At the DFT (PBEsol) level, diffusion of the interstitial C along the Σ5 (310)[001] symmetric tilt grain boundary in CsCl-type NiAl (remark: not checked against measurements) shows a point-defect segregation energy from bulk NiAl (negative if exothermic) of -1.95 eV.